First-principles data

When an In atom (bonded to 6 O; 3.89 Å from the defect) at interstitial H (charge -1; as H on metal; nearest metals In at 1.8 Å, In at 2.0 Å, In at 2.8 Å, In at 3.0 Å and In at 3.4 Å) in amorphous In-Ga-Zn oxide (In:Ga:Zn = 3:1:2) is calculated with DFT-r2SCAN (remark: not checked against measurements; a learned potential made the glass; usually not the lowest form at this charge; includes a lasting rearrangement of the glass; without the cell's charged background, about 0.2 eV higher per unit of positive charge; with the core hole its sign may differ), the initial-state In 1s binding-energy shift (relative to its element's mean in the defect-free film) is 0.00 eV and the initial-state In 1s binding-energy shift (relative to the same atom without the defect) is -0.01 eV.
When V_O + SH near the interface of a-SiO₂ on a-InGaZnO₄ (model no. 2) (z = 0.5 Å into amorphous InGaZnO₄, with z = 0 at interface 1) is calculated with DFT-HSE06 (remark: one site in one model; shallow levels aren't counted; the passivant doesn't stay bonded at the defect), the stable charge across the gap of amorphous InGaZnO4 is 1 e.
When an O atom (bonded to 2 In and 2 Zn; 2.93 Å from the defect) at interstitial H (charge -1; as H on metal; nearest metals In at 1.7 Å, In at 2.1 Å, In at 3.1 Å, Ga at 3.2 Å and Ga at 3.4 Å) in amorphous 4:1:1 indium-gallium-zinc oxide is calculated with DFT-r2SCAN (remark: such values missed their lab check; a learned potential made the glass; usually not the lowest form at this charge), the quadrupole coupling C_Q of ¹⁷O is 2.45 MHz and the field-gradient asymmetry η is 0.44.
When Ca-substituted m-phase Hf₀.₅Zr₀.₅O₂ (P21/c) with a Ca cation fraction of 3.12% and a compensating O-vacancy fraction of 1.56% (unstressed, disorder represented by a single Zr₁₆Hf₁₅CaO₆₃ quasirandom cell) is calculated with DFT-r2SCAN, the mean static permittivity (at fixed strain) is 18.7, the lowest principal static permittivity (at fixed strain) is 15.6, the middle principal static permittivity (at fixed strain) is 19.6 and the highest principal static permittivity (at fixed strain) is 20.9.
We ran ωB97M-V with measured sublimation enthalpies on the reaction Mo(acac)3(g) + 9/2 O2(g) → Mo(s) + 15 CO(g) + 21/2 H2(g) (acac: acetylacetonate) (remark: this method missed its lab check) and found that its reaction enthalpy at 298 K is -3.88 eV.
When the reaction [C4H10O3Si]H* + Ru(EtCp)2 → [C4H10O3Si]Ru(EtCp)* + EtCpH (Ru(EtCp)2 = bis(ethylcyclopentadienyl)ruthenium) at a full inhibitor layer of butyltrihydroxysilane (bound by Si(nBu)(OH)3 → SiC4H11O3* + ½ H2; 5.6 per nm²) on clean (100)-oriented TiN surface (lateral cell area 1.78 nm², under 10 Pa of gas) is calculated with transition-state theory on r²SCAN+rVV10 (remark: not checked against measurements; from a constrained structure, not a true saddle; with estimated vibrations), the log10 of the reaction probability per collision (250 °C) is -84.1.
When Ru(EtCp)2 adsorbed on AlN(0001), with NH2 on three in four of the top Al atoms and NH3 on the rest (coverage 1.00 per nm², intact) is calculated with r²SCAN+rVV10 (remark: the slab has an unscreened polarization field), the net Bader charge on the adsorbate is -0.02 e and the vacuum level shift on adsorption is -0.08 eV.
We ran ωB97M-V//ωB97X-D3(BJ) on the gas-phase dissociation GaCl(NH2)⁻ → GaCl⁻ + NH2 (remark: not checked against measurements) and found that its dissociation energy at 0 K is 3.47 eV.
When the band of the N-H stretch of weakly hydrogen-bonded NH bonded to Hf and Si (one mode per cell) at the reacting site after the step N-H* + Hf(NMe2)4 → N-Hf(NMe2)3* + HNMe2 on NH₂/NH-terminated β-Si₃N₄(0001) (6.0 NH₂ nm⁻², 6.0 NH nm⁻²) (slab model with a cell area of 1.5 nm²) is calculated with r²SCAN+rVV10 (remark: such values missed their lab check in r2SCAN+rVV10; the product may have lower forms; rough for a hydrogen-bonded group), the anharmonic wavenumber (Morse estimate) is 3364 cm-1.
When H on N's site in BN (F-43m) is calculated with DFT-HSE06, the distance from the H atom to its nearest neighbour, B (charge +2) is 1.68 Å, the displacement of the H atom from the lattice site (charge +2) is 0.07 Å, the distance from the H atom to its nearest neighbour, B (charge +1) is 1.23 Å, the displacement of the H atom from the lattice site (charge +1) is 0.48 Å, the distance from the H atom to its nearest neighbour, B (charge 0) is 1.11 Å and the displacement of the H atom from the lattice site (charge 0) is 0.68 Å.
When the surface reaction CH₃I_ads → CH₃_ads + I_ads on IrAl(110), Al/Ir termination is calculated with harmonic transition-state theory on RPBE//rev-vdW-DF2, the log10 of the forward rate constant in s⁻¹ (200 °C) is 3.0, the log10 of the forward rate constant in s⁻¹ (300 °C) is 4.8, the log10 of the forward rate constant in s⁻¹ (400 °C) is 6.0, the log10 of the backward rate constant in s⁻¹ (300 °C, per site at unit coverages) is -4.1 and the log10 of the reaction probability per collision from the gas (300 °C) is -8.7.
We ran PBEsol on HSE06 geometries on an indium monovacancy (V_{In}) in cubic InP (F-43m) (charge -1, spin 1, about C2v symmetry, nucleus: P with 3 In at 2.52 to 2.53 Å, 3.99 Å from the atom with the most spin, mean of 2 alike) (remark: a lower, rearranged state exists; the ground state is unsure) and found that its net spin on the atom (in its Voronoi cell) is 0.079 electrons.
We ran DFT-r2SCAN on Si on Hf's site next to interstitial F in monoclinic HfO2 (P21/c) (in its lowest form at each charge) (remark: not checked against measurements) and found that its relaxation volume (charge -1, Fermi level at the valence band top) is 17.3 Å³, its relaxation volume (charge -1, Fermi level at the conduction band bottom) is 16.4 Å³, its slope of the formation energy with tensile biaxial strain in the (001) plane (charge -1, Fermi level at the valence band top) is -147 meV/% and its slope of the formation energy with tensile strain under uniaxial stress along [100] (charge -1, Fermi level at the valence band top) is -136 meV/%.
When the gas-phase protolysis SiH3N(CH3)2 + N2H4 → SiH2(N(CH3)2)(NHNH2) + H2 is calculated with ωB97X-D3(BJ), the activation entropy at 298 K and 1 bar (from separated reactants, singlet path) is -171.8 J/(mol K) and the zero-point contribution to the activation enthalpy (from separated reactants, singlet path) is -4.7 kJ/mol.
When pseudomorphic Co on Cu(110) (3 monolayers) is calculated with r²SCAN+rVV10, the work function is 4.52 eV, the shortest distance from the first layer to substrate Cu is 2.51 Å, the Bader charge per atom of the first layer is 0.10 e, the magnitude of the top layer's Hirshfeld spin moment per atom is 1.99 μB and the top layer's d-band centre relative to the Fermi level is -1.88 eV.
When PH3 adsorbed on Rh(111) is calculated with RPBE//rev-vdW-DF2 (remark: the same calculation in rev-vdW-DF2 missed its lab check on binding energies), the harmonic free energy of adsorption at 10 Pa (200 °C) is 0.02 eV, the harmonic free energy of adsorption at 10 Pa (300 °C) is 0.24 eV and the harmonic free energy of adsorption at 10 Pa (400 °C) is 0.46 eV.
When an O atom (bonded to 2 Ga and 2 Zn at 1.90 to 2.21 Å) in amorphous In-Ga-Zn oxide (In:Ga:Zn = 1:3:6) (defect-free, quenched sample 4) is calculated with HSE06 on r²SCAN geometries (remark: such values missed their lab check; a learned potential made the glass), the quadrupole coupling C_Q of ¹⁷O is 4.36 MHz.
We ran DFT-r2SCAN on C/RhSi(010), MnP-type substrate, one adsorbed C atom per cell (slab supercell with a 142 Å² surface area per side) (remark: not checked against measurements) and found that its fraction of reflected electrons that keep their in-plane wavevector is 0.78 and its fraction of electrons reflected into another band is 0.42.
When (cyclopentadienyl)tris(dimethylamido)hafnium adsorbed on a full inhibitor layer of bis(dimethylamino)dimethylsilane (bound by SiMe2(NMe2)2 + H* → SiC4H12N* + C2H7N; 2.1 per nm²) on a-SiO₂ with a surface OH coverage of 4.1 per nm² (lateral cell area 1.45 nm², under 10 Pa of gas) is calculated with transition-state theory on r²SCAN+rVV10 (remark: not checked against measurements; one patch of a glass that a learned potential made; the slab has a lower form; with estimated vibrations), the log10 of the equilibrium fractional coverage by the intact molecule, ignoring reactions (250 °C) is -8.5.
When the elementary step *WO((CH₃)₃CN) → *WO + *(CH₃)₃CN on the (110) surface of tungsten is calculated with harmonic transition-state theory on r²SCAN+rVV10//rev-vdW-DF2 (remark: the same calculation in rev-vdW-DF2 missed its lab check on barriers; an earlier saddle may be higher), the log10 of the forward rate constant in s⁻¹ (200 °C) is 3.3, the log10 of the forward rate constant in s⁻¹ (300 °C) is 4.9, the log10 of the forward rate constant in s⁻¹ (400 °C) is 6.0 and the log10 of the backward rate constant in s⁻¹ (300 °C, per site at unit coverages) is 4.6.
We ran DFT-r2SCAN on an O atom (bonded to 3 Ga; 3.47 Å from the defect) at an O vacancy holding one H (charge +1; as H on metal; the missing O was bonded to 3 Ga; nearest metals Ga at 2.0 Å, Ga at 2.2 Å, Ga at 2.7 Å, Ga at 3.0 Å and Ga at 3.3 Å) in amorphous In-Ga-O with In:Ga = 1:5 (remark: such values missed their lab check; a learned potential made the glass; includes a lasting rearrangement of the glass) and found that its quadrupole coupling C_Q of ¹⁷O is 5.20 MHz and its field-gradient asymmetry η is 0.48.
When amorphous solid Hf₂Si (melted and then quenched) is calculated with DFT-PBEsol (remark: not fully relaxed; a learned potential made the glass), the density is 11.3 g/cm³ and the volume change from the I4/mcm crystal with as many atoms (uncertain by 0.5 points or more) is 3.8 %.
When the gas-phase reaction AlCl3 → AlCl2 + Cl is calculated with r²SCAN-D4//PBE0-D3(BJ) (remark: not checked against measurements), the reaction enthalpy at 298 K is 473.1 kJ/mol.
When the gas-phase reaction SiI3OCH3 → SiI2OCH3 + I is calculated with a collision-limit estimate on PBE0-D3(BJ) with Lindemann falloff (remark: not checked against measurements), the log10 of an upper bound on the rate constant in s⁻¹ (300 °C, in 100 Pa of N2) is -8.7.